Simulation summary

## substitutional F on the O site at the 180° domain wall lying in the (100) plane of tetragonal PbTiO3, epitaxially strained to SrTiO3 (a and b fixed), charge state q = +1, defect at fractional coordinates (0.5, 0, 0.5) of the non-polar parent cell, one defect per 65 Å² of wall, planar wall motion
LDA on r2SCAN+rVV10 geometries results
remark: not checked against measurements; uncorrected for its images' field, which can attract the wall; may not be converged with the cell's length
domain-wall step barrier through the defect, easier direction: 0.472 eV
domain-wall step barrier through the defect, harder direction: 0.473 eV
largest overall uphill energy for the domain wall to get past the defect, easier of the two directions: 0.472 eV
overall energy barrier for the domain wall to pass the defect, harder direction: 0.473 eV

## V_O at the 180° (010) domain wall in orthorhombic Pca2_1 Hf0.5Zr0.5O2, X_2^- mode keeps its sign across the DW, polar layers unshifted, [001] layered cation ordering, q = 0, O_3c site at (0.25, 0.75, 0.25) in the nonpolar reference cell, 1 defect/53 Å² of DW, DW motion by O shifts inside the cation tetrahedra
PBEsol on r2SCAN+rVV10 geometries results
remark: not checked against measurements
domain-wall step barrier through the defect, easier direction: 0.044 eV
domain-wall step barrier through the defect, harder direction: 0.052 eV
largest overall uphill energy for the domain wall to get past the defect, easier of the two directions: 0.184 eV
overall energy barrier for the domain wall to pass the defect, harder direction: 0.195 eV
clean-wall barrier for an equal wall area: 0.127 eV

## N in place of O at the 180° domain wall on (100) in polar orthorhombic (Pca21) HfO2, with the tetragonal pattern reversed and the polar layers in register, charge -1, defect at (0.25, 0.25, 0.25) of the non-polar parent's cell, 4-fold O site, one defect per 51 Å² of wall, wall moving with oxygen crossing the cation plane
HSE06 on r2SCAN+rVV10 geometries results
remark: not checked against measurements; uncorrected for its images' field, which can attract the wall
domain-wall step barrier through the defect, easier direction: 0.054 eV
domain-wall step barrier through the defect, harder direction: 0.189 eV
largest overall uphill energy for the domain wall to get past the defect, easier of the two directions: 0.256 eV
overall energy barrier for the domain wall to pass the defect, harder direction: 0.258 eV

## proton bound to O at the 180° domain wall on (100) in tetragonal BaTiO3, epitaxially strained to SrTiO3 (a and b fixed), charge state q = +1, defect at fractional coordinates (0.5, 0.5, 0) of the non-polar parent cell, one defect per 65 Å² of wall, planar wall motion
LDA on r2SCAN+rVV10 geometries results
remark: not checked against measurements; uncorrected for its images' field, which can attract the wall; may not be converged with the cell's length
domain-wall step barrier through the defect, easier direction: 0.170 eV
domain-wall step barrier through the defect, harder direction: 0.182 eV
largest overall uphill energy for the domain wall to get past the defect, easier of the two directions: 0.381 eV
overall energy barrier for the domain wall to pass the defect, harder direction: 0.381 eV

## substitutional zirconium at the Hf site in the 180° polarization domain wall lying on (010) in Pca2_1 HfO2, with the tetragonal pattern reversed and the polar layers in register, which is locally Pbca, at -2% biaxial strain across the polar axis, charge 0, defect at (0, 0, 0) of the non-polar parent's cell, one defect per 52 Å² of wall, wall moving with oxygen crossing the cation plane
PBEsol on r2SCAN+rVV10 geometries results
remark: not checked against measurements
domain-wall step barrier through the defect, easier direction: 0.723 eV
domain-wall step barrier through the defect, harder direction: 0.731 eV
largest overall uphill energy for the domain wall to get past the defect, easier of the two directions: 0.733 eV
overall energy barrier for the domain wall to pass the defect, harder direction: 0.733 eV
clean-wall barrier for an equal wall area: 0.724 eV

## C-for-N substitution at the (11-20) 180° domain wall of wurtzite-structure AlN, armchair 180° wall, charge state -1, A = 107 Å² per defect, wall moved as a whole and held flat
HSE06 on r2SCAN+rVV10 geometries results
remark: not checked against measurements; uncorrected for its images' field, which can attract the wall
domain-wall step barrier through the defect, easier direction: 1.861 eV
domain-wall step barrier through the defect, harder direction: 1.861 eV
largest overall uphill energy for the domain wall to get past the defect, easier of the two directions: 2.065 eV
overall energy barrier for the domain wall to pass the defect, harder direction: 2.065 eV

## substitutional cerium at the Hf site in the 180° polarization domain wall lying on (010) in Pca2_1 HfO2, tetragonal order parameter of equal sign on both sides, polar layers in registry, charge q = 0, defect at (0, 0, 0) referred to the nonpolar parent cell, 53 Å² of wall per defect, wall moves by O shifting within its tetrahedral cation cage
r2SCAN on r2SCAN+rVV10 geometries results
remark: not checked against measurements
domain-wall step barrier through the defect, easier direction: 0.057 eV
domain-wall step barrier through the defect, harder direction: 0.326 eV
largest overall uphill energy for the domain wall to get past the defect, easier of the two directions: 0.528 eV
overall energy barrier for the domain wall to pass the defect, harder direction: 0.553 eV
clean-wall barrier for an equal wall area: 0.282 eV

## Mg-for-Al substitution at the (21-30) 180° domain wall of wurtzite-structure AlN, stepped IDB* (a kink each 2½ cells), propagating through movement of those kinks, net defect charge -1, one defect in each 123 Å² of wall
LDA on r2SCAN+rVV10 geometries results
remark: not checked against measurements; uncorrected for its images' field, which can attract the wall
domain-wall step barrier through the defect, easier direction: 1.158 eV
domain-wall step barrier through the defect, harder direction: 1.165 eV
largest overall uphill energy for the domain wall to get past the defect, easier of the two directions: 1.527 eV
overall energy barrier for the domain wall to pass the defect, harder direction: 1.562 eV

## Cr in place of Al at the 180° domain wall on (21-30) in wurtzite AlN, an IDB* with a kink every 2½ cells, whose step moves those kinks, charge 0, one defect per 82 Å² of wall
LDA on r2SCAN+rVV10 geometries results
remark: not checked against measurements; one structure has almost no gap
domain-wall step barrier through the defect, easier direction: 0.816 eV
domain-wall step barrier through the defect, harder direction: 0.828 eV
largest overall uphill energy for the domain wall to get past the defect, easier of the two directions: 1.214 eV
overall energy barrier for the domain wall to pass the defect, harder direction: 1.239 eV

## Sc substituting for Al paired with an N vacancy at the 180° domain wall on (10-10) in wurtzite AlN, zigzag IDB* wall, defect with q = +1 at (0.333, 0.667, 0) + (0.333, 0.667, 0.5) (non-polar parent cell, fractional), A_wall = 93 Å² per defect, flat-wall switching path
LDA on r2SCAN+rVV10 geometries results
remark: not checked against measurements; uncorrected for its images' field, which can attract the wall
domain-wall step barrier through the defect, easier direction: 2.624 eV
domain-wall step barrier through the defect, harder direction: 3.128 eV
largest overall uphill energy for the domain wall to get past the defect, easier of the two directions: 3.222 eV
overall energy barrier for the domain wall to pass the defect, harder direction: 3.473 eV

## substitutional tantalum at the Hf site in the 180° polarization domain wall lying on (100) in Pca2_1 HfO2, tetragonal order parameter of equal sign on both sides, polar layers in registry, charge q = +1, defect at (0, 0, 0) referred to the nonpolar parent cell, 51 Å² of wall per defect, wall moves by O shifting within its tetrahedral cation cage
LDA on r2SCAN+rVV10 geometries results
remark: not checked against measurements; the fixed cell favours places midway through a step; depends on the cell's width; uncorrected for its images' field, which can attract the wall
domain-wall step barrier through the defect, easier direction: 0.510 eV
domain-wall step barrier through the defect, harder direction: 0.511 eV
largest overall uphill energy for the domain wall to get past the defect, easier of the two directions: 0.510 eV
overall energy barrier for the domain wall to pass the defect, harder direction: 0.511 eV

## V_O at the 180° (010) domain wall in orthorhombic Pca2_1 HfO2, sign-flipped tetragonal distortion, zero polar-layer shift, Pbca-like at the wall, q = 0, defect at x = 0.25, y = 0.75, z = 0.25 of the nonpolar parent cell, 3-fold O site, areal density 1/(106 Å²) on the wall, wall migration with oxygen passing through the plane of cations
r2SCAN on r2SCAN+rVV10 geometries results
remark: not checked against measurements
domain-wall step barrier through the defect, easier direction: 1.366 eV
domain-wall step barrier through the defect, harder direction: 1.422 eV
largest overall uphill energy for the domain wall to get past the defect, easier of the two directions: 1.648 eV
overall energy barrier for the domain wall to pass the defect, harder direction: 1.659 eV
clean-wall barrier for an equal wall area: 1.609 eV

## substitutional Nb on the Ti site at the 180° domain wall lying in the (100) plane of tetragonal BaTiO3, epitaxially strained to SrTiO3 (a and b fixed), charge state q = +1, defect at fractional coordinates (0.5, 0.5, 0.5) of the non-polar parent cell, one defect per 65 Å² of wall, planar wall motion
LDA on r2SCAN+rVV10 geometries results
remark: not checked against measurements; uncorrected for its images' field, which can attract the wall; may not be converged with the cell's length
domain-wall step barrier through the defect, easier direction: 0.260 eV
domain-wall step barrier through the defect, harder direction: 0.260 eV
largest overall uphill energy for the domain wall to get past the defect, easier of the two directions: 0.353 eV
overall energy barrier for the domain wall to pass the defect, harder direction: 0.354 eV

## substitutional nitrogen at the O site in the 180° polarization domain wall lying on (010) in Pca2_1 Hf0.5Zr0.5O2, with the tetragonal pattern kept and the polar layers in register, cations ordered in planes that alternate along c, at -2% biaxial strain across the polar axis, charge -1, defect at (0.25, 0.75, 0.25) of the non-polar parent's cell, 3-fold O site, one defect per 53 Å² of wall, wall moving with oxygen staying in its cation tetrahedron
PBEsol on r2SCAN+rVV10 geometries results
remark: not checked against measurements; the periodic cell distorts the wall's potential step; a lower state, in which the wall leaves or distant rows reverse, isn't counted; corrected for a drift in the clean cell's energy; uncorrected for its images' field, which can attract the wall
domain-wall step barrier through the defect, easier direction: 0.006 eV
domain-wall step barrier through the defect, harder direction: 0.364 eV

## La substituting for Hf paired with an O vacancy at the 180° domain wall on (010) in polar orthorhombic (Pca2₁) Hf0.5Zr0.5O2, for a complex in the +1 charge state at (0, 0, 0) and (0.25, -0.25, -0.25) of the nonpolar parent cell, one per 53 Å² of wall, 3-fold oxygen site, cation layers alternating along c, tetragonal distortion inverted, polar layers in registry, Pbca-like wall advancing as O moves through the cation plane
HSE06 on r2SCAN+rVV10 geometries results
remark: not checked against measurements; the defect partly reverses its neighbours; the defect changes its form as the wall passes; a layer can be half reversed, so the wall's places are only nominal; a lower path may be missing; a lower form on the path isn't counted; a well on the path isn't counted; an upper bound; uncorrected for its images' field, which can attract the wall
domain-wall step barrier through the defect, easier direction: 1.352 eV
domain-wall step barrier through the defect, harder direction: 1.650 eV

## a vacancy of N at the 180° domain wall on (21-30) in wurtzite GaN, an IDB* with a kink every 2½ cells, whose step moves those kinks, charge +3, one defect per 87 Å² of wall
LDA on r2SCAN+rVV10 geometries results
remark: not checked against measurements; one structure has almost no gap; uncorrected for its images' field, which can attract the wall
domain-wall step barrier through the defect, easier direction: 0.428 eV
domain-wall step barrier through the defect, harder direction: 0.440 eV
largest overall uphill energy for the domain wall to get past the defect, easier of the two directions: 1.603 eV
overall energy barrier for the domain wall to pass the defect, harder direction: 1.604 eV

## La-for-Al substitution at the (11-20) 180° domain wall of wurtzite-structure AlN, armchair 180° wall, charge state 0, A = 107 Å² per defect, wall moved as a whole and held flat
PBEsol on r2SCAN+rVV10 geometries results
remark: not checked against measurements
domain-wall step barrier through the defect, easier direction: 1.691 eV
domain-wall step barrier through the defect, harder direction: 1.691 eV
largest overall uphill energy for the domain wall to get past the defect, easier of the two directions: 2.043 eV
overall energy barrier for the domain wall to pass the defect, harder direction: 2.043 eV
clean-wall barrier for an equal wall area: 1.873 eV

## vanadium on the niobium sublattice at the 180-degree (11-20) domain wall in R3c-phase LiNbO3, Y-type wall, q = 0, defect at (0, 0, 0) in the rhombohedral cell of the paraelectric parent, 82 Å² of wall per defect
r2SCAN+rVV10 results
remark: not checked against measurements
domain-wall step barrier through the defect, easier direction: 0.325 eV
domain-wall step barrier through the defect, harder direction: 0.325 eV
largest overall uphill energy for the domain wall to get past the defect, easier of the two directions: 0.449 eV
overall energy barrier for the domain wall to pass the defect, harder direction: 0.449 eV
clean-wall barrier for an equal wall area: 0.212 eV

## Lu-for-Ga substitution at the (10-10) 180° domain wall of wurtzite-structure GaN, zigzag IDB* wall, defect charge q = 0, A_wall = 99 Å² per defect, flat-wall switching path
LDA on r2SCAN+rVV10 geometries results
remark: not checked against measurements
domain-wall step barrier through the defect, easier direction: 3.329 eV
domain-wall step barrier through the defect, harder direction: 3.485 eV
largest overall uphill energy for the domain wall to get past the defect, easier of the two directions: 3.565 eV
overall energy barrier for the domain wall to pass the defect, harder direction: 3.583 eV
clean-wall barrier for an equal wall area: 3.459 eV

## Li-for-Al substitution at the (11-20) 180° domain wall of wurtzite-structure AlN, armchair 180° wall, charge state -2, A = 107 Å² per defect, wall moved as a whole and held flat
r2SCAN on r2SCAN+rVV10 geometries results
remark: not checked against measurements; uncorrected for its images' field, which can attract the wall
domain-wall step barrier through the defect, easier direction: 1.694 eV
domain-wall step barrier through the defect, harder direction: 1.694 eV
largest overall uphill energy for the domain wall to get past the defect, easier of the two directions: 2.160 eV
overall energy barrier for the domain wall to pass the defect, harder direction: 2.160 eV

## substitutional aluminum at the Hf site in the 180° polarization domain wall lying on (010) in Pca2_1 Hf0.5Zr0.5O2, with the tetragonal pattern kept and the polar layers in register, cations ordered in planes that alternate along c, at -2% biaxial strain across the polar axis, charge -1, defect at (0, 0, 0) of the non-polar parent's cell, one defect per 53 Å² of wall, wall moving with oxygen staying in its cation tetrahedron
r2SCAN on r2SCAN+rVV10 geometries results
remark: not checked against measurements; the periodic cell distorts the wall's potential step; a lower state, in which the wall leaves or distant rows reverse, isn't counted; corrected for a drift in the clean cell's energy; uncorrected for its images' field, which can attract the wall
domain-wall step barrier through the defect, easier direction: 0.085 eV
domain-wall step barrier through the defect, harder direction: 0.293 eV

## Y-for-Hf substitution at a (011)-plane 90° domain wall with head-to-tail polarization in the Pca2_1 phase of HfO2, b/c-exchange twin generated by (a,c,b), defect carrying charge -1 at (0, 0, 0) in the high-symmetry nonpolar cell, 1 per 74 Å² of twin wall, each O ion keeps its cation tetrahedron as the wall shifts
r2SCAN+rVV10 results
remark: not checked against measurements; the periodic cell distorts the wall's potential step; uncorrected for its images' field, which can attract the wall
domain-wall step barrier through the defect, easier direction: 0.017 eV
domain-wall step barrier through the defect, harder direction: 0.204 eV
largest overall uphill energy for the domain wall to get past the defect, easier of the two directions: 0.257 eV
overall energy barrier for the domain wall to pass the defect, harder direction: 0.297 eV

## a vacancy of Li at the 180° domain wall on (11-20) in R3c LiTaO3, the Y wall, charge -1, defect at (0.25, 0.25, 0.25) of the non-polar parent's rhombohedral cell, one defect per 81 Å² of wall
r2SCAN+rVV10 results
remark: not checked against measurements; uncorrected for its images' field, which can attract the wall
domain-wall step barrier through the defect, easier direction: 0.084 eV
domain-wall step barrier through the defect, harder direction: 0.110 eV
largest overall uphill energy for the domain wall to get past the defect, easier of the two directions: 0.195 eV
overall energy barrier for the domain wall to pass the defect, harder direction: 0.195 eV

## substitutional fluorine at the O site in the 180° polarization domain wall lying on (010) in Pca2_1 Hf0.5Zr0.5O2, Pbca-type DW (tetragonal-mode reversal, no polar-layer shift), alternating (001) cation planes, charge state +1, 3-coordinate O site at (0.25, 0.75, 0.25) of the nonpolar parent, 53 Å² of DW per defect, DW migration with O crossing the cation plane
PBEsol on r2SCAN+rVV10 geometries results
remark: not checked against measurements; uncorrected for its images' field, which can attract the wall
domain-wall step barrier through the defect, easier direction: 0.762 eV
domain-wall step barrier through the defect, harder direction: 0.831 eV
largest overall uphill energy for the domain wall to get past the defect, easier of the two directions: 0.833 eV
overall energy barrier for the domain wall to pass the defect, harder direction: 0.838 eV

## substitutional Nb on the Ti site at the 180° domain wall lying in the (110) plane of tetragonal PbTiO3, SrTiO3-clamped a and b axes, net charge +1 on the defect, crystal coordinates (0.5, 0.5, 0.5) in the non-polar parent cell, defect density on the wall 1 per 91 Å²
HSE06 on r2SCAN+rVV10 geometries results
remark: not checked against measurements; uncorrected for its images' field, which can attract the wall; may not be converged with the cell's length
domain-wall step barrier through the defect, easier direction: 0.376 eV
domain-wall step barrier through the defect, harder direction: 0.379 eV
largest overall uphill energy for the domain wall to get past the defect, easier of the two directions: 0.502 eV
overall energy barrier for the domain wall to pass the defect, harder direction: 0.502 eV

## Ta-for-Al substitution at the (21-30) 180° domain wall of wurtzite-structure AlN, stepped IDB* (a kink each 2½ cells), propagating through movement of those kinks, net defect charge +2, one defect in each 82 Å² of wall
PBEsol on r2SCAN+rVV10 geometries results
remark: not checked against measurements; uncorrected for its images' field, which can attract the wall
domain-wall step barrier through the defect, easier direction: 0.616 eV
domain-wall step barrier through the defect, harder direction: 0.618 eV
largest overall uphill energy for the domain wall to get past the defect, easier of the two directions: 1.047 eV
overall energy barrier for the domain wall to pass the defect, harder direction: 1.081 eV

## Fe in place of Ti paired with a vacancy of O at the 180° domain wall on (100) in tetragonal PbTiO3, with a and b clamped to SrTiO3, charge +1, defect at (0.5, 0.5, 0.5) and (0.5, 0, 0.5) of the non-polar parent's cell, one defect per 65 Å² of wall, wall moving held flat
r2SCAN on r2SCAN+rVV10 geometries results
remark: not checked against measurements; uncorrected for its images' field, which can attract the wall
domain-wall step barrier through the defect, easier direction: 0.232 eV
domain-wall step barrier through the defect, harder direction: 0.233 eV
largest overall uphill energy for the domain wall to get past the defect, easier of the two directions: 0.622 eV
overall energy barrier for the domain wall to pass the defect, harder direction: 0.622 eV

## substitutional lanthanum at the Hf site in the 180° polarization domain wall lying on (010) in Pca2_1 HfO2, with the tetragonal pattern kept and the polar layers in register, at -1% biaxial strain across the polar axis, charge -1, defect at (0, 0, 0) of the non-polar parent's cell, one defect per 53 Å² of wall, wall moving with oxygen staying in its cation tetrahedron
HSE06 on r2SCAN+rVV10 geometries results
remark: not checked against measurements; the wall slides freely from some places; no true barrier, as the top lies below an end in this method; uncorrected for its images' field, which can attract the wall
domain-wall step barrier through the defect, easier direction: -0.005 eV
domain-wall step barrier through the defect, harder direction: 0.481 eV

## interstitial H in the +1 charge state bonded to N at a (10-10) 180° domain wall in wurtzite-phase AlN, zigzag IDB* wall, defect charge q = +1, A_wall = 185 Å² per defect, flat-wall switching path
HSE06 on r2SCAN+rVV10 geometries results
remark: not checked against measurements; the path didn't fully converge; uncorrected for its images' field, which can attract the wall
domain-wall step barrier through the defect, easier direction: 4.967 eV
domain-wall step barrier through the defect, harder direction: 5.722 eV
largest overall uphill energy for the domain wall to get past the defect, easier of the two directions: 6.491 eV
overall energy barrier for the domain wall to pass the defect, harder direction: 6.585 eV

## substitutional scandium at the Hf site in the 180° polarization domain wall lying on (100) in Pca2_1 HfO2, tetragonal order parameter of equal sign on both sides, polar layers in registry, charge q = -1, defect at (0, 0, 0) referred to the nonpolar parent cell, 51 Å² of wall per defect, wall moves by O shifting within its tetrahedral cation cage
r2SCAN+rVV10 results
remark: not checked against measurements; the fixed cell favours places midway through a step; depends on the cell's width; uncorrected for its images' field, which can attract the wall
domain-wall step barrier through the defect, easier direction: 0.306 eV
domain-wall step barrier through the defect, harder direction: 0.309 eV
largest overall uphill energy for the domain wall to get past the defect, easier of the two directions: 0.326 eV
overall energy barrier for the domain wall to pass the defect, harder direction: 0.327 eV

## Y-for-Al substitution at the (21-30) 180° domain wall of wurtzite-structure AlN, charge state 0, one defect per 82 Å² of an IDB* kinked every 2½ cells, wall step displacing the kinks, +2% biaxial strain perpendicular to the polarization
r2SCAN+rVV10 results
remark: not checked against measurements
domain-wall step barrier through the defect, easier direction: 0.632 eV
domain-wall step barrier through the defect, harder direction: 0.655 eV
largest overall uphill energy for the domain wall to get past the defect, easier of the two directions: 0.992 eV
overall energy barrier for the domain wall to pass the defect, harder direction: 1.058 eV
clean-wall barrier for an equal wall area: 0.835 eV

## Sc substituting for Al paired with O substituting for N at the 180° domain wall on (10-10) in wurtzite AlN, zigzag IDB* wall, defect with q = +1 at (0.333, 0.667, 0) + (0.333, 0.667, 0.5) (non-polar parent cell, fractional), A_wall = 93 Å² per defect, flat-wall switching path
HSE06 on r2SCAN+rVV10 geometries results
remark: not checked against measurements; uncorrected for its images' field, which can attract the wall
domain-wall step barrier through the defect, easier direction: 2.988 eV
domain-wall step barrier through the defect, harder direction: 3.508 eV
largest overall uphill energy for the domain wall to get past the defect, easier of the two directions: 3.343 eV
overall energy barrier for the domain wall to pass the defect, harder direction: 3.524 eV